compound & system & method & strain energy [meV/atom] & mean in-plane stress (σxx + σyy)/2 (negative in compression) [N/m] \\
\hline
TiWSe₃Te & isolated sheet, under an in-plane biaxial strain of +1.5% & PET-OMat-S (machine-learned potential) & 4.492 & 1.368 \\